Computed values

Q: What does r²SCAN give for Ga₁₂PdSc₄ (Im3̄m)?
A: The atomic volume is 17 A^3/atom.

Task: estimate the r2SCAN+SOC result for Fe₂RbSe₃ (Cmcm).
Answer: magneto-crystalline anisotropy energy density K_MCA 0.15 MJ/m³ and magnetic anisotropy ΔE 0.072 meV per magnetic atom